[SCAN] Pd₆GeSi₂ in P6̄, No. 174: formation energy from the elements = -0.7 eV per atom
[PW91] InGa₂YN₄ in P3m1, No. 156 (remark: doubtful: it includes the strain energy of another functional's geometry): formation energy from the elements = -0.5 eV per atom
[DFT (r2SCAN)] NiMo in Pm3̄m, No. 221: formation energy from the elements = 0.3 eV per atom
[PET-OMat-S+D3(BJ) (machine-learned potential)] W2S3Se in Pmn21: formation energy from the elements = -0.9 eV per atom